Simulation summary

Ti2RhPtAl2 in P-6m2 / DFT-r2SCAN / average DOS within approximately ±0.2 eV of the Fermi level 0.572 states/eV per atom
BaSr2Cu in P4mm / MS2 / average DOS within approximately ±0.2 eV of the Fermi level 1.044 states/eV per atom
Ge3S4Te2 in P3m1, on the lattice of Sn3S4Te2 / sX-LDA / average DOS within approximately ±0.2 eV of the Fermi level 0.319 states/eV per atom
Li2MgGa in Fm-3m / DFT-r2SCAN / average DOS within approximately ±0.2 eV of the Fermi level 0.282 states/eV per atom / Fermi-surface average of v_F 10.01 10⁵ m/s / direction-averaged Drude plasma frequency 6.784 eV / orientation-averaged ρλ product 10.85 10⁻¹⁶ Ω m²
SnGe4 in R3m, -1.6% [0001] uniaxial strain / DFT-r2SCAN / average DOS within approximately ±0.2 eV of the Fermi level 0.031 states/eV per atom / strain-induced change in total energy 2.646 meV/atom / tension-positive uniaxial stress -2.107 GPa
WCo2 in Immm / PBEsol+SOC / average DOS within approximately ±0.2 eV of the Fermi level 1.296 states/eV per atom / maximum site-projected spin moment 0.431 μB / largest absolute orbital contribution to an atom's magnetic moment 0.048 μB
ZnSe in P63/mmc / WC / average DOS within approximately ±0.2 eV of the Fermi level 0.121 states/eV per atom
PtNi2Ge3 in P4/mmm / r2SCAN+rVV10 / average DOS within approximately ±0.2 eV of the Fermi level 0.436 states/eV per atom